{"compound": "Cs2F4Mg", "space_group": "I4/mmm, #139", "method": "r2SCAN0", "theoretical smallest direct gap [eV]": 9.93, "crystal density [g/cm³]": 4.79, "energy relative to competing phases [meV/atom]": 5}
{"compound": "pseudobrookite-type Ga2O5Ti", "method": "HSE06", "theoretical smallest direct gap [eV]": 4.72}
{"compound": "FeNi", "space_group": "Pnma, #62", "method": "PBE", "theoretical energy gap [eV]": 0.00}
{"compound": "Nb3TeBr4Cl3", "space_group": "P3m1", "method": "HSE06", "theoretical smallest direct gap [eV]": 1.59}